Simulation summary

crystal; case; theory; remark; formation plus migration energy for long-range diffusion, from the lowest-energy site, charge state +2 [eV]
oxygen vacancy (V_O) in amorphous indium gallium zinc oxide with In:Ga:Zn = 2:3:1; model 1 (174 atoms/cell), Fermi level at E_C, reservoir ½O2; DD-PBE0; "a learned potential made the glass; not checked against measurements"; 4.65